Calculated properties

| Crystal | Symmetry | System | Method | Remark | Result | experiment |
|---|---|---|---|---|---|---|
| WO2Cl2 + NH3 → WO(NH2)(OH)Cl2 (addition, gas phase) | - | - | ωB97X-D3(BJ) | - | change in entropy from reactants to products at 298 K and 1 bar -139.2 J/(mol K); ΔZPVE from reactants to products 6.2 kJ/mol | - |
| gas-phase dissociative ionization e⁻ + CH2NMe2 → CH3N(CH)CH3 + H⁺ + 2 e⁻ | - | parent molecule: dimethylaminomethyl radical | r²SCAN-D4//ωB97X-D3(BJ) | not checked against measurements | thermodynamic threshold energy at 0 K 16.80 eV | - |
| clean Si(001)-2×1 with rebonded SB steps | - | reaction AsH2C(CH3)3(g) → AsHC(CH3)3* + H* (dissociative adsorption) at two neighbouring rebonded atoms at a step's foot (bare Si and bare Si), 4.73 nm² cell | HSE06-D3(BJ)//r²SCAN+rVV10 | r2SCAN+rVV10 missed its lab check on barriers; a structure isn't fully relaxed; the steps were kept buckled, though a level form with spins is lower in some methods | activation energy for the back reaction 1.29 eV | - |
| AlOF in the amorphous phase | - | reaction Al* + 3 F* + 3 HCl(g) → Al vacancy + AlCl3(g) + 3 HF(g) at a top Al atom (originally bonded to 4 F and 2 O), in a rebuilt form of the surface, 1.39 nm² cell | RPBE//r²SCAN+rVV10 | r2SCAN+rVV10 missed its lab check on which materials etch; one site of one small amorphous model | overall ΔE per removed atom 3.66 eV | - |
| amorphous SiO2 with 4.1 OH per nm² | - | reaction O-H* + O-AlCl2* → (O)2AlCl* + HCl (later ligand exchange; following O-H* + AlCl3 → O-AlCl2* + HCl; the grafted Al is bonded to one O and one OH of the surface), 1.45 nm² cell | transition-state theory on HSE06-D3(BJ)//r²SCAN+rVV10 | r2SCAN+rVV10 missed its lab check on barriers; one patch of a glass that a learned potential made; the products lie above the transition state | lg(k/s⁻¹) at 100 °C -4.2; lg(k/s⁻¹) at 200 °C -0.5; lg(k/s⁻¹) at 300 °C 1.9; lg(k/s⁻¹) at 400 °C 3.6 | - |
| gallium oxide Ga2O3 | C2/m, no. 12 | β-gallia-type structure, axes b < c < a, β = 104°, in compression along [010], other stresses relaxed | DFT-r2SCAN | past the first instability in r2SCAN | σ_true (compression positive) at compressive strain ε = 12% 47.2 GPa; σ_true (compression positive) at compressive strain ε = 14% 58.0 GPa; σ_true (compression positive) at compressive strain ε = 16% 70.9 GPa; σ_true (compression positive) at compressive strain ε = 18% 84.5 GPa; σ_true (compression positive) at compressive strain ε = 20% 100.6 GPa; σ_true (compression positive) at compressive strain ε = 22% 118.3 GPa | - |
| an adlayer of CO on Mo(321) | - | 1.11 nm² cell | rev-vdW-DF2 | - | work function Φ at 9.0 nm⁻² 5.98 eV; Bader net charge per adsorbed species (mean) at 9.0/nm² -0.80 e; work function Φ at 10.8 nm⁻² 6.22 eV; Bader net charge per adsorbed species (mean) at 10.8/nm² -0.70 e; work function Φ at 14.4 nm⁻² 6.52 eV; Bader net charge per adsorbed species (mean) at 14.4/nm² -0.54 e | - |
| SiGe (F-43m) with Sb on 0.926% of the Ge sites (2.2×10²⁰ cm⁻³) | - | ordered alloy, periodic array of neutral dopants, at the undoped r2SCAN lattice, no spin-orbit coupling | TASK on r²SCAN geometries | not checked against measurements | Fermi level position above the CBM (pristine host, same electron density, compensating jellium) 0.103 eV | - |
| a 5-atom Ti cluster on Cu(100) | - | unreacted with the surface | r²SCAN+rVV10 | this method missed its lab check | energy of the heaped or upright form less the flat-lying form 0.40 eV | - |
| cobalt silicide CoSi | P2_13, no. 198 | fluorine in an interstitial position, under 1 bar of F2, if no compound forms | DFT-r2SCAN | not checked against measurements | log₁₀ solubility of F (F/host atomic ratio) at 100 °C -43.4; log₁₀ solubility of F (F/host atomic ratio) at 400 °C -26.0; log₁₀ solubility of F (F/host atomic ratio) at 800 °C -17.8 | - |
| SiH2Cl adsorbate on the silicon-terminated (112) face of tetragonal-phase WSi2 | - | - | rev-vdW-DF2 | - | shortest adsorbate-surface Si-Si bond length 2.35 angstrom; length of the longest Si-H bond within the adsorbed species 1.50 angstrom; intramolecular Si–Cl bond length of the adsorbed species 2.09 angstrom | - |
| orthorhombic Pca2_1 ZrO2 doped with Si on 6.25% of the cation sites, with uncompensated vacancies on 1.56% of the O sites | - | stress-free, one quasi-random Zr30Si2O63 cell, uniform polarization reversal through the tetragonal structure | DFT (LDA) | not checked against measurements | activation barrier for ferroelectric switching 27.7 meV per formula unit; reaction energy of polarization switching, E_final − E_initial, without dopant rearrangement 22.8 meV per formula unit; spontaneous polarisation along c, taken as half the switched charge 47.7 μC cm⁻² | - |
| 3C-SiC | F-43m | P on C's site | r²SCAN with HSE06 band edges + a hydrogenic model with r²SCAN's band mass | this method missed its lab check | (+/0) level relative to the valence band maximum 2.19 eV; (+/0) level's depth below the conduction band minimum 0.04 eV | SiC (6H, P63mc): defect level below the conduction band 91.5 meV (for P, donor, one of three levels); SiC (phase not stated): defect level below the conduction band 120 meV (for P, donor, cubic site) |
| B solute at the CSL-matched Mo(110)‖Ru(0001) interface | - | one solute atom per 1.05 nm², matched at 15:16 surface cells, rotated by 24.7°, Ru strained by 3% and 0.9% | DFT-PBEsol | not checked against measurements; an idealized interface, with no sites tried inside the Ru | energy change on moving the solute from an interstitial site in bulk Mo to the most stable segregation site -1.93 eV | - |
| gas-phase dissociative electron attachment e⁻ + SiBr(OMe)2 → SiBr(OMe) + OCH3⁻ | - | - | ωB97M-V//ωB97X-D3(BJ) | not checked against measurements | thermodynamic threshold energy at 0 K 1.22 eV | - |
| gas-phase dissociation HfF4(NHMe2) → HfF4 + HNMe2 | - | - | B2GP-PLYP-D3(BJ)//ωB97X-D3(BJ) | not checked against measurements | BDE(0 K) 1.28 eV | - |